{"compound": "breakdown of Mo(CH2CHCH2)4* into Mo(CH2CHCH2)3* and CH2CHCH2* on an Mo(110) surface carrying a preadsorbed H layer of 11.4 atoms per nm²", "system": "in-plane cell area 1.75 nm²", "method": "harmonic transition-state theory on rev-vdW-DF2", "remark": "this method missed its lab check on clean surfaces' barriers; any barrier to entering the layer is left out; may be too fast, as any rise to the separated fragments isn't counted", "base-10 logarithm of the reaction probability per incident gas molecule at 300 °C, if not blocked by the layer": 0.0}
{"compound": "reaction Ir(Me-amd)(CO)2* → Ir(CO)2* + Me-amd* on Ir(111) precovered with 7.4 Si per nm²", "system": "1.61 nm² cell, Me-amd: N,N'-dimethylacetamidinate", "method": "harmonic transition-state theory on RPBE//rev-vdW-DF2", "remark": "the barrier may be far too high, as the path may not begin at the reactant's lowest pose; the path may rise further; only an estimate, as no saddle converged; may be too fast, as any rise to the separated fragments isn't counted", "log₁₀ of the surface reaction probability per collision from the gas phase at 300 °C": -5.1}